Calculated properties

r²SCAN predicts that TiTaO4 [I4_1md, no. 109] has a theoretical density of 7.16 g/cc, a formation energy ΔEcp relative to the most competing phases of -10 meV/atom and a cohesive energy of 7.15 eV per atom.
r²SCAN+rVV10 gives zinc hydroxyfluoride [Pnma, no. 62] a theoretical density of 4.60 g/cc and a cohesive energy of 3.79 eV per atom.
r²SCAN gives half-Heusler TiPdGe a theoretical density of 7.28 g/cc, a formation energy ΔEcp relative to the most competing phases of 64 meV/atom and a cohesive energy of 4.89 eV per atom.
HSE06 predicts that Pd6AsS [Pmc2_1, no. 26] has a theoretical density of 9.87 g/cc.
r²SCAN predicts that Sr5MgAl2(BO3)6 [R-3] has a theoretical density of 4.15 g/cc, a formation energy ΔEcp relative to the most competing phases of 39 meV/atom and a cohesive energy of 6.34 eV per atom.
r²SCAN+rVV10 gives Ra2P2S6 [C2/m] (no spin) a theoretical density of 4.69 g/cc and a cohesive energy of 4.24 eV per atom.
r²SCAN predicts that Zr32N43 [P-1, no. 2] has a theoretical density of 5.71 g/cc, a formation energy ΔEcp relative to the most competing phases of 43 meV/atom and a cohesive energy of 6.93 eV per atom.
r²SCAN predicts that ThZnAsN [P4/nmm, no. 129] has a theoretical density of 8.47 g/cc, a formation energy ΔEcp relative to the most competing phases of -157 meV/atom and a cohesive energy of 5.09 eV per atom.
r²SCAN gives LiTa2N3 [C2/m, no. 12] a theoretical density of 11.33 g/cc, a formation energy ΔEcp relative to the most competing phases of 58 meV/atom, a cohesive energy of 6.60 eV per atom and a density of states at the Fermi level of 0.28 per eV per atom.
r²SCAN predicts that Ti11Ta7Sn9C12 [Cm] has a theoretical density of 8.83 g/cc, a formation energy ΔEcp relative to the most competing phases of 26 meV/atom, a cohesive energy of 6.54 eV per atom and a density of states at the Fermi level of 0.41 per eV per atom.
r²SCAN gives Nb2RePtB5 [P-3m1, no. 164] a theoretical density of 11.20 g/cc, a formation energy ΔEcp relative to the most competing phases of 178 meV/atom, a cohesive energy of 6.82 eV per atom and a density of states at the Fermi level of 0.39 per eV per atom.
r²SCAN predicts that V6TcRh [I4/mmm, no. 139] has a theoretical density of 7.92 g/cc, a formation energy ΔEcp relative to the most competing phases of 13 meV/atom, a cohesive energy of 5.29 eV per atom and a density of states at the Fermi level of 0.53 per eV per atom.
r²SCAN predicts that ScHf2NbC3N [R3m, no. 160] has a theoretical density of 9.50 g/cc, a formation energy ΔEcp relative to the most competing phases of 25 meV/atom, a cohesive energy of 7.61 eV per atom and a density of states at the Fermi level of 0.16 per eV per atom.
r²SCAN predicts that Mn6C3Sb2 [P42/m] has a theoretical density of 6.84 g/cc, a formation energy ΔEcp relative to the most competing phases of 90 meV/atom, a cohesive energy of 4.34 eV per atom and a density of states at the Fermi level of 0.26 per eV per atom.
r²SCAN gives Sc3Ag2Zn2 [I4mm] a theoretical density of 6.15 g/cc, a formation energy ΔEcp relative to the most competing phases of 44 meV/atom, a cohesive energy of 3.28 eV per atom and a density of states at the Fermi level of 0.49 per eV per atom.
PBEsol predicts that Ca2Ru2Al2B [I4/mmm] has a theoretical density of 4.35 g/cc, a formation energy ΔEcp relative to the most competing phases of 9 meV/atom and a density of states at the Fermi level of 0.49 per eV per atom.
r²SCAN predicts that PbCdGeS4 [I-4, no. 82] has a theoretical density of 5.07 g/cc, a formation energy ΔEcp relative to the most competing phases of 43 meV/atom and a cohesive energy of 3.37 eV per atom.
r²SCAN predicts that Na7Ti12O28 [Pm, no. 6] has a theoretical density of 3.37 g/cc, a formation energy ΔEcp relative to the most competing phases of 41 meV/atom and a cohesive energy of 6.03 eV per atom.
r²SCAN gives alpha-strontium metatantalate a theoretical density of 7.64 g/cc, a formation energy ΔEcp relative to the most competing phases of -30 meV/atom and a cohesive energy of 7.16 eV per atom.
r²SCAN gives lithium orthotantalate [I-43m, no. 217] a theoretical density of 5.95 g/cc, a formation energy ΔEcp relative to the most competing phases of -25 meV/atom and a cohesive energy of 5.72 eV per atom.
r²SCAN gives Sc4GeSe3 [Pnnm, no. 58] a theoretical density of 4.90 g/cc, a formation energy ΔEcp relative to the most competing phases of -1 meV/atom, a cohesive energy of 5.11 eV per atom and a density of states at the Fermi level of 0.52 per eV per atom.
HSEsol gives Y7Cu16Sc8GaTe32 [Cm, no. 8] a theoretical density of 6.00 g/cc and a formation energy ΔEcp relative to the most competing phases of 44 meV/atom.
r²SCAN predicts that Hf2Zr2NbC4N [C2/m, no. 12] has a theoretical density of 9.41 g/cc, a formation energy ΔEcp relative to the most competing phases of 4 meV/atom, a cohesive energy of 7.76 eV per atom and a density of states at the Fermi level of 0.23 per eV per atom.
r²SCAN predicts that Co2IrP3I5F9 [C2, no. 5] has a theoretical density of 3.76 g/cc, a formation energy ΔEcp relative to the most competing phases of 16 meV/atom and a cohesive energy of 3.72 eV per atom.
r²SCAN gives SrYSc2GaSiS2 [Pmmn, no. 59] a theoretical density of 4.14 g/cc, a cohesive energy of 4.98 eV per atom and a density of states at the Fermi level of 0.408 per eV per atom.
r²SCAN predicts that Ru4SeS7 [Pm, no. 6] has a theoretical density of 6.21 g/cc, a formation energy ΔEcp relative to the most competing phases of 44 meV/atom and a cohesive energy of 4.65 eV per atom.
r²SCAN+rVV10 predicts that sodium hexafluoroscandate [R-3, no. 148] has a theoretical density of 2.76 g/cc, a formation energy ΔEcp relative to the most competing phases of 6 meV/atom and a cohesive energy of 4.84 eV per atom. In the lab, Na3ScF6 (β, P21/c) shows a density of 2.87 g/cm³ (X-ray density, X-ray diffraction).
r²SCAN gives FePt2 [Immm, no. 71] a theoretical density of 17.05 g/cc, a cohesive energy of 5.62 eV per atom and a density of states at the Fermi level of 0.57 per eV per atom.
r²SCAN gives NaSrTaSiO6 [F-43m, no. 216] a theoretical density of 6.42 g/cc, a formation energy ΔEcp relative to the most competing phases of 97 meV/atom and a cohesive energy of 6.24 eV per atom.
r²SCAN predicts that Y4SiN4 [Cmcm] has a theoretical density of 5.47 g/cc, a formation energy ΔEcp relative to the most competing phases of 123 meV/atom, a cohesive energy of 6.11 eV per atom and a density of states at the Fermi level of 0.16 per eV per atom.
SCAN predicts that Y2HfRu [Pnma, no. 62] has a theoretical density of 7.72 g/cc and a density of states at the Fermi level of 1.02 per eV per atom.
r²SCAN+U gives Sr7CrTa4V4O24 [Cmm2] a theoretical density of 6.56 g/cc and a formation energy ΔEcp relative to the most competing phases of 39 meV/atom.